DFT results

r²SCAN+rVV10 predicts that the reaction Zr-O + H2O → Zr-OH + H-O of one molecule with one Zr-O bond in ZrO<sub>2</sub> with an amorphous structure (at one 2.02 Å bond picked as typical, with the attacked Zr bonded to 7 O, and the leaving O to 3 Zr at angles of 107° and 145° to the bond, with the molecule beside it, before it reacts) (remark: a learned potential made the glass; other bonds change too) has a Zr–O distance (attacked atom to leaving atom) of 2.09 angstrom, a distance between the attacked Zr and the O of the molecule of 3.14 angstrom, an O–H distance (O from the molecule, H the transferred atom) of 1.01 angstrom and a distance d(O–H) between the leaving and transferred atoms of 1.52 angstrom.